Calculated properties

Task: estimate the rev-vdW-DF2 result for Rh(211) with adsorbed CCHCHCHCO.
Answer: shortest C-Rh distance (adsorbate C, surface Rh) 1.97 Å, shortest O-Rh distance (adsorbate O, surface Rh) 2.06 Å, d_max(C-C) within the adsorbate 1.49 Å, maximum C–H bond distance in the adsorbate 1.10 Å and r(C–O) within the adsorbate 1.29 Å